First-principles data

When a surface Cu atom (bonded to 8 Cu, and to Cl of the adsorbate; 0.1 Å above the adsorbate-free surface's top heavy atom; one of 5 alike) beside reacted SiH2Cl2 (split into ClH2Si (on Cu) and Cl (on Cu)) on bare Cu(100) (coverage 0.99 per nm²) is calculated with r2SCAN ΔSCF on r2SCAN+rVV10 geometries (remark: its lab check passed, but had no case like this; other products may be lower), the core-level Cu 2p3/2 binding energy (from the Fermi level, calibrated to one measured line) is 932.54 eV, the core-level Cu 2p3/2 binding-energy shift (relative to the substrate's own line) is -0.26 eV, the initial-state part of the Cu 2p3/2 shift (relative to the substrate's own line) is -0.59 eV and the final-state (screening) part of the Cu 2p3/2 shift (relative to the substrate's own line) is 0.33 eV.

We ran HSE06 ΔSCF on r2SCAN+rVV10 geometries on a surface Cu atom (bonded to O, and to O of the adsorbate; 0.6 Å below the adsorbate-free surface's top heavy atom) beside reacted MeSO3H (split into CH3O3S (on Cu) and H (on O)) on pristine Cu$_{2}$O (111) facet (coverage 0.81 per nm²) (remark: its lab check passed, but had no case like this; another termination may be more stable; the surface is metastable, as it has a lower form; includes a rearrangement of the slab; its calibration, in a metal, may not carry over; other products may be lower; less sure for a transition metal in a compound) and found that its core-level Cu 2p3/2 binding energy (from the vacuum level of the adsorbate-free surface, calibrated to one measured line) is 937.67 eV.